DFT-HSE06 run on Na2YBiTeSe3 in Pm finished: atomic volume = 27.9 Å^3/atom
SOGGA run on ZrAgAl in P-6m2 finished: stiffness matrix element C13 = 85.33 GPa, stiffness matrix element C33 = 150.1 GPa, stiffness matrix element C44 = 68.56 GPa, Poisson's ratio (Voigt–Reuss–Hill average) = 0.274, longitudinal wave speed cL in a polycrystal = 5.448 km s⁻¹, shear sound speed (polycrystalline) = 3.039 km s⁻¹
r²SCAN+SOC run on Y2ZnGa3 in P3m1 finished: atomic volume = 20.1 Å^3/atom
DFT (LDA) run on CsKRbLaI6 in R3 finished: Debye temperature from elastic constants = 73.54 K
DFT-HSE06 run on NaLiTeO4 in I-4, under uniaxial strain of +0.8% in the [110] direction finished: c = 8.054 Å, D_calc = 3.173 g/cm³, average nearest-neighbor distance ⟨dNN⟩ = 1.915 Å, shortest Te–X distance (X in the first shell) = 1.811 Å, longest Te–neighbour distance in the first coordination sphere = 1.811 Å, mean transverse strain ε_trans = -0.334 %
PET-OMat-S (machine-learned potential) run on La2PtNiN in P4/mmm finished: atomic volume = 19.8 Å^3/atom
MGGAC run on Zr2Ti3VO2 in Imm2 finished: density of states N(E) averaged over approximately EF ± 0.2 eV = 0.571 states/eV per atom
BEEF-vdW run on NbPt3 in Fmmm finished: density of states N(E) averaged over approximately EF ± 0.4 eV = 0.586 states/eV per atom
r²SCAN-L run on TiNi2Si in P63/mmc finished: E_f = -0.64 eV/atom
DFT-HSE06 run on Ca2Al3GaTe8 in Pm finished: calculated band gap Eg = 1.73 eV
optB88-vdW run on MgHfIrZn in F-43m, with the lattice vectors of MgTiIrZn finished: density of states N(E) averaged over approximately EF ± 0.2 eV = 0.532 states/eV per atom, average electron speed at the Fermi level = 4.958 10⁵ m/s
DFT-PBEsol run on Sc3WRu4 in P4/mmm finished: atomic volume = 15.5 Å^3/atom
r²SCAN+SOC run on Zr2NbCN in C2 finished: E_f = -1.11 eV/atom
SCAN+rVV10 run on ZrNbAlC in P63mc finished: density of states N(E) averaged over approximately EF ± 0.2 eV = 0.329 states/eV per atom
PET-OMAD-S (machine-learned potential) run on Ba2ZrSnN4 in I-4 (remark: without LO-TO splitting) finished: highest-frequency Γ mode without LO–TO splitting = 722 cm^-1
PET-OMat-S (machine-learned potential) run on CaNiCu2 in R3m finished: B0 = 63 GPa
OFR2 run on InGaAl2N3As in Pm finished: calculated band gap Eg = 0.00 eV
r²SCAN+D3(BJ)-ATM run on Ge8SiC in Imm2, -3.6% biaxial strain in the (001) plane, other dimensions held finished: calculated band gap Eg = 0.00 eV
r²SCAN-L run on TiMo7 in Im-3m finished: density of states N(E) averaged over approximately EF ± 0.2 eV = 0.512 states/eV per atom
TM run on ordered Mg0.25Cd0.75Te in P3m1 finished: atomic volume = 34.1 Å^3/atom
DFT-r2SCAN run on Ti2Rh2AsP in P-4m2 finished: calculated band gap Eg = 1.03 eV
HLE17 run on SrMg5Sb4 in P-3m1 finished: CBM effective mass = 0.37 mₑ
r²SCAN+D3(BJ)-ATM run on ScAl3N4 in R3m finished: lowest zone-centre optic mode frequency (negative when imaginary) = 95.97 cm^-1, average high-frequency dielectric constant = 4.911, static refractive index n(0) averaged over directions = 2.216, ne − no = -0.055
PET-OMat-S (machine-learned potential) run on Cs2PuBr3Cl3 in P1 finished: B0 = 7 GPa